With DFT-r2SCAN, we obtain for PdAg5Cd in Imm2 a mass per unit volume of 10.44 g/cm^3, an energy above the lowest-energy combination of other phases of 34 meV per atom, an energy of cohesion of 2.89 eV atom⁻¹ and a N(E$_F$) of 0.27 per eV per atom.

With r²SCAN+rVV10, we obtain for cubic La$_3$SnB in #221 a mass per unit volume of 6.09 g/cm^3, an energy above the lowest-energy combination of other phases of 169 meV per atom, an energy of cohesion of 4.94 eV atom⁻¹ and a N(E$_F$) of 0.35 per eV per atom.

Calculations on Na2MgCl4 in Pbam with r²SCAN+rVV10 yield a mass per unit volume of 2.32 g/cm^3, an energy above the lowest-energy combination of other phases of 5 meV per atom and an energy of cohesion of 3.51 eV atom⁻¹.

With DFT-r2SCAN, we obtain for orthorhombic BaZn$_2$S$_3$ in #63 a mass per unit volume of 4.24 g/cm^3, an energy above the lowest-energy combination of other phases of 113 meV per atom and an energy of cohesion of 3.66 eV atom⁻¹.